Simulation summary

intermetallic SrCaPtAu (space group C2) | HSE | calculated band gap: 0.00 eV
zinc bromide (ZnBr3) (space group C2) | HSE | calculated band gap: 3.59 eV
intermetallic TiNiGa (space group P-62m), -0.5% (10-10) biaxial strain | vdW-DF-cx | calculated band gap: 0.00 eV
AuAgIn4 (space group P2/m), on the lattice of AuAgSn4 | LDA (VWN) | calculated band gap: 0.00 eV
SrO2 (space group Cmcm) | HSE | calculated band gap: 4.45 eV
Zn5Se2Te3 (space group I-4m2) | HSE | calculated band gap: 2.01 eV
Al5AsSb4 (space group Imm2), on the lattice of Ga5AsSb4 | HSE | calculated band gap: 1.55 eV
Ge3Si5 (space group P-4m2), +3.6% biaxial strain parallel to (110), zero out-of-plane strain | HSE | calculated band gap: 0.87 eV
AuLi (space group P213), on the lattice of AuZn | HSE | calculated band gap: 0.00 eV
hafnium oxide (HfO2) (space group Pca21), +1% (100) biaxial strain | DD-RSH-CAM | calculated band gap: 7.07 eV; vs lab value: unstrained HfO2 (monoclinic, P21/c): band gap = 5.7 eV
intermetallic Pd2CuAl4 (space group P4/mmm) | GGA-PBEsol | calculated band gap: 0.00 eV
intermetallic Ba4ZnCd (space group Cmmm), -4.5% biaxial strain parallel to (001), zero out-of-plane strain | HSE | calculated band gap: 0.00 eV
AlSeAt (space group C2/m) | r²SCAN+D3(BJ) | calculated band gap: 1.58 eV
lanthanum yttrium oxide (LaYO4) (space group P1), +4.5% (010) biaxial strain | PBEsol0 | calculated band gap: 5.04 eV
Nb2CN (space group Pmmn) | MS0 | calculated band gap: 0.00 eV
Ba6SnGeO2 (space group Fm-3m) | CAM-B3LYP | calculated band gap: 1.94 eV
CsCu2BiCl6 (space group R-3) | HSE | calculated band gap: 3.49 eV
intermetallic YPtAuAg (space group I-4m2) | HSE | calculated band gap: 0.00 eV
intermetallic HfTiAl2 (space group Cmmm) | LDA | calculated band gap: 0.00 eV
MgCu5 (space group P-62m) | HSEsol | calculated band gap: 0.00 eV
intermetallic Ta2CoAl3 (space group R-3m), external pressure of 10 GPa | HSE | calculated band gap: 0.00 eV
strontium calcium oxide (SrCa5O6) (space group C2/m) | QSGW | calculated band gap: 7.27 eV
Ag3AuTeSe (space group R3), +0.8% (0001) biaxial strain | HSE | calculated band gap: 1.05 eV
TaWNb2C4 (space group Pmm2), on the lattice of TaWMo2C4 | rev-vdW-DF2 | calculated band gap: 0.00 eV
cesium indium gallium selenide (Cs2InGaSe4) (space group C2) | HSE | calculated band gap: 3.20 eV
ScPdAg (space group I4mm), on the lattice of ScAuAg | rev-vdW-DF2 | calculated band gap: 0.00 eV
SnFBr (space group C2/m), external pressure of 2 GPa | rVV10 | calculated band gap: 1.93 eV
intermetallic ZrAuAl (space group P63/mmc), uniaxial strain ε = +1.5% along [11-20] | GGA-PBEsol | calculated band gap: 0.00 eV
2H-MoTe2 (space group P63/mmc), +2% biaxial strain in the (0001) plane, other dimensions held | vdW-DF-cx | calculated band gap: 0.58 eV; vs lab value: unstrained MoTe2 (2H, P63/mmc): band gap = 1.0 eV
Zn5Tl2S8 (space group I-4m2), on the lattice of Zn5In2S8 | HSE | calculated band gap: 1.77 eV
Hg2Zn3STe4 (space group R3m), lattice parameters set to Cd2Zn3STe4 values | HISS | calculated band gap: 0.80 eV
intermetallic Mg2ZnAl6 (space group C2/m) | HSE | calculated band gap: 0.00 eV